| Formula | Symmetry | System | Theory | Result |
|---|---|---|---|---|
| Zr6AuGa | Pm-3 | - | HSE12 | density of states N(E) averaged over approximately EF ± 0.4 eV 0.596 states/eV per atom |
| LaRhGe | C2/m | (010) surface, 8.8 Å film | DFT (PBEsol) | surface energy σ 1.45 J m-2 |